First-principles data

formula; case; method; remark; result
Ti-O bond-breaking reaction in wet etching of Ti silicate by aqueous HF (cluster model TiF₃-OSi(OH)₃); 3 additional explicit water molecules, 1 M etchant, pathway in which the metal first binds the incoming group; LC-ωPBE-D3(BJ)/SMD//B3LYP-D4; "this method missed its lab check; the metal has fewer neighbors than in many solids, so may react far more easily than its film; the metal may hold too few waters; ωB97M-V's barriers on metals are below measured ones; forms with a further bridge, which can be much lower, were left out"; "overall free-energy barrier ΔG‡ (25 °C, largest climb from the reactants or any earlier minimum) 36.7 kJ mol⁻¹; decadic logarithm of the Eyring–Polanyi rate per bond in s⁻¹ at 25 °C with etchant at 1 mol dm⁻³ 6.4"
the aqueous oxidation of the Si-Si bond of Si(OH)3-SiH(SiH3)2 (a cluster model of silicon) by H2O2; 3 further explicit waters, etchant at 1 mol/L, an alternative to the lowest path found, multistep oxidation; LC-ωPBE-D3(BJ)/SMD//B3LYP-D4; this method missed its lab check; overall free-energy barrier ΔG‡ (25 °C, largest climb from the reactants or any earlier minimum) 132.0 kJ mol⁻¹
the aqueous cleavage of the Si-O bond of Si(CH3)2-O in the ring Si(CH3)2O(SiH2O) (a cluster model of a low-k organosilicate) by H3PO4; 3 further explicit waters, etchant at 1 mol/L, associative path; ωB97M-V/SMD//B3LYP-D4; this method missed its lab check; "overall free-energy barrier ΔG‡ (25 °C, largest climb from the reactants or any earlier minimum) 53.3 kJ mol⁻¹; decadic logarithm of the Eyring–Polanyi rate per bond in s⁻¹ at 25 °C with etchant at 1 mol dm⁻³ 3.5; Eyring log(k2/M⁻¹ s⁻¹) per bond at 25 °C and infinite dilution 3.5"
rupture of the W–N linkage of WO₂(OH)-NHWO₂OH, a molecular model of the oxidised tungsten nitride surface, by the F⁻ anion in aqueous medium; 3 additional explicit water molecules, 1 M etchant, pathway in which the metal first binds the incoming group; LC-ωPBE-D3(BJ)/SMD//B3LYP-D4; "this method missed its lab check; the metal has fewer neighbors than in many solids, so may react far more easily than its film; the metal may hold too few waters; ωB97M-V's barriers on metals are below measured ones; forms with a further bridge, which can be much lower, were left out"; "overall free-energy barrier ΔG‡ (25 °C, largest climb from the reactants or any earlier minimum) 32.9 kJ mol⁻¹; decadic logarithm of the Eyring–Polanyi rate per bond in s⁻¹ at 25 °C with etchant at 1 mol dm⁻³ 7.0"